Computed values

According to r2SCAN-D4/SMD//B3LYP-D4, CH3C(O)OOH + SiH3F → CH3COOH + SiH2F(OH) (in water) (in pure water, 1 M undissociated molecules, continuum solvation only) (remark: checked against only a few measurements) has a Gibbs energy of reaction at 25 °C of -434.2 kJ/mol.
At the ωB97M-V/SMD//B3LYP-D4 level, the aqueous reaction CH3C(O)OOH + H14Si9 (SMILES [SiH2]1[SiH]2[SiH2][SiH]3[SiH2][SiH]1[SiH2][SiH]3[SiH2]2) → CH3COOH + H14OSi9 (SMILES O[Si]12[SiH2][SiH]3[SiH2][SiH]([SiH2][SiH]1[SiH2]3)[SiH2]2) (in pure water, 1 M undissociated molecules, continuum solvation only) (remark: checked against only a few measurements) shows a Gibbs energy of reaction at 25 °C of -397.9 kJ/mol and an electronic energy of reaction of -405.8 kJ/mol.
According to ωB97M-V/SMD//B3LYP-D4, the aqueous reaction HF + H14OSi9 (SMILES O[Si]12[SiH2][SiH]3[SiH2][SiH]([SiH2][SiH]1[SiH2]3)[SiH2]2) → H15FOSi9 (SMILES O[Si]1(F)[SiH2][SiH]2[SiH2][SiH2][SiH2][SiH]([SiH2]2)[SiH2]1) (in pure water, 1 M undissociated molecules, continuum solvation only) (remark: checked against only a few measurements; the continuum hydrates HF too weakly) has a Gibbs energy of reaction at 25 °C of -107.1 kJ/mol and an electronic energy of reaction of -138.5 kJ/mol.
At the ωB97M-V/C-PCM//B3LYP-D4 level, the aqueous conversion of SiF(SiH3)3 and H3PO4 into HF and Si(SiH3)3(OP(O)(OH)2) (in pure water, 1 M undissociated molecules, continuum solvation only) (remark: checked against only a few measurements) shows a Gibbs energy of reaction at 25 °C of 30.9 kJ/mol.
According to ωB97M-V/C-PCM//B3LYP-D4, the aqueous reaction HF + Si(OH)2(CH2SiH3)2 → SiH3(CH3) + SiF(OH)2(CH2SiH3) (undissociated molecules at 1 mol/L in pure water, no explicit solvent) (remark: checked against only a few measurements) has a Gibbs energy of reaction at 25 °C of -141.2 kJ/mol.
At the ωB97M-V/C-PCM//B3LYP-D4 level, HBr + In(OH)2(AsH2)(H2O) → AsH3 + InBr(OH)2(H2O) (in water) (in pure water, 1 M undissociated molecules, continuum solvation only) (remark: checked against only a few measurements) shows a Gibbs energy of reaction at 25 °C of -62.1 kJ/mol.
At the PBE0-D3(BJ)/SMD//B3LYP-D4 level, the aqueous reaction H2O2 + H16OSi10 (SMILES O[SiH]1[SiH]2[SiH2][SiH]3[SiH2][SiH]([SiH2]2)[SiH2][SiH]1[SiH2]3) → H2O + H16O2Si10 (SMILES O[Si]1(O)[SiH]2[SiH2][SiH]3[SiH2][SiH]([SiH2]2)[SiH2][SiH]1[SiH2]3) (in pure water, 1 M undissociated molecules, continuum solvation only) (remark: checked against only a few measurements) shows a Gibbs energy of reaction at 25 °C of -424.9 kJ/mol.
According to PBE0-D3(BJ)/SMD//B3LYP-D4, the aqueous conversion of H3PO4 and SiH(OH)2(NHSiH3) into SiH3(NH2) and P(O)(OH)2(OSiH(OH)2) (in pure water, 1 M undissociated molecules, continuum solvation only) (remark: checked against only a few measurements) has a Gibbs energy of reaction at 25 °C of -27.8 kJ/mol.
At the PBE0-D3(BJ)/SMD//B3LYP-D4 level, the reaction of Si(NH2)3(N(SiH3)2) with H2O2 in water to form Si(NH2)3(OOH) and SiH3(NHSiH3) (in pure water, 1 M undissociated molecules, continuum solvation only) (remark: checked against only a few measurements) shows a Gibbs energy of reaction at 25 °C of -21.2 kJ/mol.
At the DLPNO-CCSD(T)/CBS//B3LYP-D4 plus ωB97M-V/SMD solvation level, the aqueous reaction H2O2 + GeH2(OH)(GeH3) → H2O + GeH2(OH)(OGeH3) (undissociated molecules at 1 mol/L in pure water, no explicit solvent) (remark: checked against only a few measurements) shows a Gibbs energy of reaction at 25 °C of -378.1 kJ/mol.
According to PBE0-D3(BJ)/SMD//B3LYP-D4, HCl + GeH2(OH)(GeH3) → H2O + GeH2Cl(GeH3) (in water) (in pure water, 1 M undissociated molecules, continuum solvation only) (remark: checked against only a few measurements) has a Gibbs energy of reaction at 25 °C of -57.2 kJ/mol.
At the PBE0-D3(BJ)/SMD//B3LYP-D4 level, the solution-phase process HF + [BF(OH)3]⁻ → H2O + [BF2(OH)2]⁻ (solvent: water) (in pure water, 1 M undissociated molecules, continuum solvation only) (remark: ωB97M-V favors borates' fluorination far too much, to judge by measurements; the continuum hydrates HF too weakly) shows a Gibbs energy of reaction at 25 °C of -53.8 kJ/mol.
At the r2SCAN-D4/SMD//B3LYP-D4 level, the aqueous reaction HCl + Sc(OH)2(OSc(OH)2(H2O))(H2O) → ScCl(OH)2(H2O) + Sc(OH)3(H2O) (undissociated molecules at 1 mol/L in pure water, no explicit solvent) (remark: checked against only a few measurements) shows a Gibbs energy of reaction at 25 °C of -31.9 kJ/mol.
According to r2SCAN-D4/SMD//B3LYP-D4, the aqueous reaction S(O)2(OH)(OOH) + GeH2(GeH3)2 → H2SO4 + GeH(OH)(GeH3)2 (undissociated molecules at 1 mol/L in pure water, no explicit solvent) (remark: checked against only a few measurements) has a Gibbs energy of reaction at 25 °C of -362.7 kJ/mol.
At the r2SCAN-D4/SMD//B3LYP-D4 level, the aq. reaction forming SiF4 plus H2SO4 from HF plus SiF3(OS(O)2(OH)) (in pure water, 1 M undissociated molecules, continuum solvation only) (remark: checked against only a few measurements; the continuum hydrates HF too weakly) shows a Gibbs energy of reaction at 25 °C of -63.9 kJ/mol.
According to LC-ωPBE-D3(BJ)/SMD//B3LYP-D4, H2O2 + Ga(OH)2(AsH2)(H2O) → H2O + Ga(OH)2(OAsH2)(H2O) (in water) (in pure water, 1 M undissociated molecules, continuum solvation only) (remark: checked against only a few measurements) has a Gibbs energy of reaction at 25 °C of -309.0 kJ/mol.
According to r2SCAN-D4/SMD//B3LYP-D4, the aqueous reaction HCl + [Si(OH)3(OAl(OH)3)]⁻ → Si(OH)4 + [AlCl(OH)3]⁻ (undissociated molecules at 1 mol/L in pure water, no explicit solvent) (remark: checked against only a few measurements) has a Gibbs energy of reaction at 25 °C of -25.9 kJ/mol.
At the DLPNO-CCSD(T)/CBS//B3LYP-D4 plus ωB97M-V/SMD solvation level, the aqueous reaction Si(NH2)4 + H3PO4 → NH3 + Si(NH2)3(OP(O)(OH)2) (undissociated molecules at 1 mol/L in pure water, no explicit solvent) (remark: checked against only a few measurements) shows a Gibbs energy of reaction at 25 °C of -85.3 kJ/mol.
At the ωB97M-V/C-PCM//B3LYP-D4 level, H2O2 + GeH2F(GeH3) → H2O + GeHF(OH)(GeH3) (in water) (in pure water, 1 M undissociated molecules, continuum solvation only) (remark: checked against only a few measurements) shows a Gibbs energy of reaction at 25 °C of -368.8 kJ/mol.
According to ωB97M-V/C-PCM//B3LYP-D4, S(O)2(OH)(OOH) + Si(OH)3(CH2SiH3) → H2SO4 + Si(OH)3(OCH2SiH3) (in water) (in pure water, 1 M undissociated molecules, continuum solvation only) (remark: checked against only a few measurements) has a Gibbs energy of reaction at 25 °C of -330.0 kJ/mol.
According to PBE0-D3(BJ)/SMD//B3LYP-D4, HF + Si(NH2)3(NHSiF3) → SiF3(NH2) + SiF(NH2)3 (in water) (in pure water, 1 M undissociated molecules, continuum solvation only) (remark: checked against only a few measurements; the continuum hydrates HF too weakly) has a Gibbs energy of reaction at 25 °C of -80.5 kJ/mol.
According to PBE0-D3(BJ)/SMD//B3LYP-D4, CH3C(O)OOH + SiH2(OH)(SnH3) → CH3COOH + SiH2(OH)(OSnH3) (in water) (in pure water, 1 M undissociated molecules, continuum solvation only) (remark: checked against only a few measurements) has a Gibbs energy of reaction at 25 °C of -436.7 kJ/mol.
At the PBE0-D3(BJ)/SMD//B3LYP-D4 level, the aqueous reaction HF + Si(OH)2(GeH3)2 → SiF(OH)2(GeH3) + GeH4 (undissociated molecules at 1 mol/L in pure water, no explicit solvent) (remark: checked against only a few measurements; the continuum hydrates HF too weakly) shows a Gibbs energy of reaction at 25 °C of -128.3 kJ/mol.
According to r2SCAN-D4/SMD//B3LYP-D4, the aq. reaction forming Mo(O)2Cl(OH) plus Mo(O)2(OH)2 from HCl plus Mo(O)2(OH)(OMo(O)2(OH)) (in pure water, 1 M undissociated molecules, continuum solvation only) (remark: checked against only a few measurements) has a Gibbs energy of reaction at 25 °C of -12.8 kJ/mol.
At the ωB97M-V/SMD//B3LYP-D4 level, the aqueous reaction S(O)2(OH)(OOH) + Si(OH)(SiH3)3 → H2SO4 + Si(OH)(SiH3)2(OSiH3) (undissociated molecules at 1 mol/L in pure water, no explicit solvent) (remark: checked against only a few measurements) shows a Gibbs energy of reaction at 25 °C of -539.4 kJ/mol and an electronic energy of reaction of -544.3 kJ/mol.
According to LC-ωPBE-D3(BJ)/SMD//B3LYP-D4, CH3C(O)OOH + GeH2(GeH3)2 → CH3COOH + GeH(OH)(GeH3)2 (in water) (in pure water, 1 M undissociated molecules, continuum solvation only) (remark: checked against only a few measurements) has a Gibbs energy of reaction at 25 °C of -355.8 kJ/mol.
According to PBE0-D3(BJ)/SMD//B3LYP-D4, Si(OH)3(CH2CH3) + H2O → CH3(CH3) + Si(OH)4 (in water) (in pure water, 1 M undissociated molecules, continuum solvation only) (remark: checked against only a few measurements) has a Gibbs energy of reaction at 25 °C of -101.6 kJ/mol.
According to DLPNO-CCSD(T)/CBS//B3LYP-D4 plus ωB97M-V/SMD solvation, the aqueous reaction H2O + Si(OH)3(OSiF(OSi(OH)3)2) → Si(OH)4 + Si(OH)3(OSiF(OH)(OSi(OH)3)) (undissociated molecules at 1 mol/L in pure water, no explicit solvent) (remark: checked against only a few measurements) has a Gibbs energy of reaction at 25 °C of 10.1 kJ/mol.
At the ωB97M-V/SMD//B3LYP-D4 level, Si(NH2)3(CH2SiH3) + H2O → SiH3(CH3) + Si(OH)(NH2)3 (in water) (in pure water, 1 M undissociated molecules, continuum solvation only) (remark: checked against only a few measurements) shows a Gibbs energy of reaction at 25 °C of -101.9 kJ/mol and an electronic energy of reaction of -88.7 kJ/mol.
According to r2SCAN-D4/SMD//B3LYP-D4, the aqueous reaction HF + SiH(GeH3)2(SiH3) → SiHF(GeH3)(SiH3) + GeH4 (undissociated molecules at 1 mol/L in pure water, no explicit solvent) (remark: checked against only a few measurements; the continuum hydrates HF too weakly) has a Gibbs energy of reaction at 25 °C of -75.8 kJ/mol.
According to PBE0-D3(BJ)/SMD//B3LYP-D4, the solution-phase process HF + [SiH2(BH3)(SiH2OH)]⁻ → SiH2F(OH) + [SiH3(BH3)]⁻ (solvent: water) (in pure water, 1 M undissociated molecules, continuum solvation only) (remark: ωB97M-V favors borates' fluorination far too much, to judge by measurements; the continuum hydrates HF too weakly; continuum solvation is poor at so high a charge) has a Gibbs energy of reaction at 25 °C of -125.6 kJ/mol.
According to PBE0-D3(BJ)/SMD//B3LYP-D4, HF + Si(OH)4 → H2O + SiF(OH)3 (in water) (in pure water, 1 M undissociated molecules, continuum solvation only) (remark: checked against only a few measurements; the continuum hydrates HF too weakly) has a Gibbs energy of reaction at 25 °C of -32.8 kJ/mol.